Within r2SCAN ΔSCF on r2SCAN+rVV10 geometries, a C atom (in C6H15O3Si; bonded to 3 H and C; one of 3 alike) of the adsorbed product of the step O-H* + Si(OEt)4 → O-Si(OEt)3* + EtOH on α-cristobalite SiO₂(101) surface with 4.9 single silanol groups per nm² (coverage 0.61 per nm²) (remark: not checked against measurements; the product may have lower forms) is found to have a core-level C 1s binding-energy shift (relative to C bonded to 3 H and C in gaseous Si(OEt)4) of -0.08 eV, an initial-state part of the C 1s shift (relative to C bonded to 3 H and C in gaseous Si(OEt)4) of 0.58 eV and a final-state (screening) part of the C 1s shift (relative to C bonded to 3 H and C in gaseous Si(OEt)4) of -0.66 eV.